{"compound": "ZrReSe4", "system": "Bi substituting for Re in a sheet, 1 in 6", "method": "r2SCAN", "mean density of states in a window of roughly ±0.4 eV centred on EF [states/eV per atom]": 0.365}
{"compound": "As5 S1 Y6", "space_group": "C2/m, No. 12", "method": "r2SCAN+rVV10", "mean density of states in a window of roughly ±0.4 eV centred on EF [states/eV per atom]": 0.166}
{"compound": "As1 Bi2 La6 Te3", "space_group": "P-1, No. 2", "system": "neutral Te-site vacancy (site 2 of 2), periodic cell with 36 atoms", "method": "HSE06", "mean density of states in a window of roughly ±0.4 eV centred on EF [states/eV per atom]": 0.385}
{"compound": "As1 Hf1 P1 Ti1", "space_group": "P-6m2, No. 187", "system": "Na on the Hf site, 1/8 substitution", "method": "r2SCAN", "mean density of states in a window of roughly ±0.4 eV centred on EF [states/eV per atom]": 0.407}
{"compound": "B3 Nb2 V1 Zr1", "space_group": "Cm, No. 8", "method": "r2SCAN", "mean density of states in a window of roughly ±0.4 eV centred on EF [states/eV per atom]": 0.473, "shear modulus (VRH average) [GPa]": 101.8, "Hill-averaged Young's modulus [GPa]": 254.9, "mixing energy relative to Nb2V2B3 and Nb2Zr2B3 in the C2/m structure [meV atom⁻¹]": 53.19, "Poisson's ratio (Hill)": 0.252, "longitudinal acoustic velocity (polycrystalline average) [km s⁻¹]": 7.004}
{"compound": "Al3 Ir2 La2", "space_group": "C2/m, No. 12", "method": "r2SCAN", "mean density of states in a window of roughly ±0.4 eV centred on EF [states/eV per atom]": 0.571, "shear modulus (VRH average) [GPa]": 42.10, "Hill-averaged Young's modulus [GPa]": 111.3, "Poisson's ratio (Hill)": 0.322, "longitudinal acoustic velocity (polycrystalline average) [km s⁻¹]": 4.363, "transverse elastic wave velocity in the polycrystal [km s⁻¹]": 2.237}
{"compound": "Ta6 Ti1 W1", "space_group": "Pm-3, No. 200", "method": "HSE06", "mean density of states in a window of roughly ±0.4 eV centred on EF [states/eV per atom]": 0.637}
{"compound": "MgY3Co8", "space_group": "R3m", "system": "neutral Y vacancy (next to 12 Co and 4 Y), 36-atom cell", "method": "PBEsol", "mean density of states in a window of roughly ±0.4 eV centred on EF [states/eV per atom]": 1.195, "electron spin polarization in an energy window around EF [%]": -55.29, "net magnetic moment of the simulation cell (spin only) [μ_B]": 26.76, "largest on-site spin moment [μ_B]": 1.461}
{"compound": "Ag1 In1 Zr6", "space_group": "Pm-3, No. 200", "system": "neutral In-site vacancy, periodic cell with 32 atoms", "method": "HLE17", "mean density of states in a window of roughly ±0.4 eV centred on EF [states/eV per atom]": 1.217}
{"compound": "Ga3 Ir2 Ti3", "space_group": "P-62m, No. 189", "system": "neutral Ga-on-Ti antisite, periodic cell with 24 atoms", "method": "HSE06", "mean density of states in a window of roughly ±0.4 eV centred on EF [states/eV per atom]": 0.303}
{"compound": "Al4 Ca2 Ga3 Mg1", "space_group": "P-4m2, No. 115", "system": "neutral Mg-on-Ca antisite, periodic cell with 30 atoms", "method": "LDA", "mean density of states in a window of roughly ±0.4 eV centred on EF [states/eV per atom]": 0.314}
{"compound": "Ca1 Pd2 Sc2", "space_group": "P4/mbm, No. 127", "system": "neutral Pd self-interstitial, periodic cell with 30 atoms", "method": "r2SCAN", "mean density of states in a window of roughly ±0.4 eV centred on EF [states/eV per atom]": 0.736}
{"compound": "Mo8MgAl39", "space_group": "C2", "method": "r2SCAN+SOC", "mean density of states in a window of roughly ±0.4 eV centred on EF [states/eV per atom]": 0.189}
{"compound": "C1 N1 Zr3", "space_group": "R3m, No. 160", "system": "neutral C-site vacancy, periodic cell with 35 atoms", "method": "HSE06", "remark": "doubtful: the average over energy may be far from the value at the Fermi level itself, and can even change the other way", "mean density of states in a window of roughly ±0.4 eV centred on EF [states/eV per atom]": 0.456}
{"compound": "AuCu4", "space_group": "C2/m", "system": "neutral Au-on-Cu antisite, 30-atom cell", "method": "r2SCAN+D3(BJ)", "mean density of states in a window of roughly ±0.4 eV centred on EF [states/eV per atom]": 0.269}
{"compound": "Pd1 Pt2 Se3 Te3", "space_group": "P31m, No. 157", "method": "LDA", "mean density of states in a window of roughly ±0.4 eV centred on EF [states/eV per atom]": 0.356}